Simulation summary

TASK gives oxygen interstitial close to the amorphous HfO2/amorphous In2O3 interface (0.3 Å into the amorphous HfO2 from interface 2, bonded to 1 Hf + 2 O at charge +2, bonded to 3 Hf at charge -2) (remark: one site in one model; a metastable level in HSE06; not converged with the cell's size; its depth differs with its charge; the same calculation in HSE06 missed its lab check) a (0/-1) charge transition level above the a-In2O3 VBM of 1.28 eV.